DFT results

Formula	Symmetry	Functional	Calculated density [g/cm3]	Signed distance to the hull of all other phases (positive above) [meV per atom]	Cohesion energy [eV/atom]
InGe2SbO8	C2/c	DFT-r2SCAN	6.73	32	4.69